Calculated properties

## reduced-density amorphous InGaZnO4 (ρ = 5.53 g cm⁻³), O atom (bonded to 1 Ga and 2 Zn at 1.83 to 1.94 Å), defect-free, quenched sample 6
HSE06 on r²SCAN geometries results
remark: such values missed their lab check; a learned potential made the glass
¹⁷O quadrupolar coupling constant C_Q: 4.63 MHz